First-principles data

According to r²SCAN, Gd₂Si₃O₉ [P6₃/mcm] has a largest atomic moment of 6.88 μB, a magnetisation of 0.00 T and a lead of parallel spins over the best other order of -2 meV per magnetic atom.